DFT results

| formula | symmetry | functional | result |
|---|---|---|---|
| (20-1)-oriented WPt3 surface | Cm | r2SCAN | surface energy 2.5 J/m2 |
| Y2SbO2 | I4/mmm | r2SCAN | bulk modulus 80 GPa |
| PdTiTa2(PO4)6 | R3 | r²SCANh | energy of formation -2.5 eV/atom |
| CuTa2O6 | Cmmm | r²SCAN+U+rVV10 | volume 12 Å³/atom |
| (001)-oriented Nb6ZnC3Sb2 surface | Cmcm | the study of adsorption in HSE06 (starting from r²SCAN's structures) | adsorption energy of H by HSE06 -1.05 eV |
| GaTi4Se8Cl3 | P3m1 | r²SCAN+rVV10 | volume 25 Å³/atom |
| KZr2O2N | P-3m1 | PBEsol | net moment 0.0 μB/atom |
| Ba4Cu5Ag | P21/m | r2SCAN | net moment 0.0 μB/atom |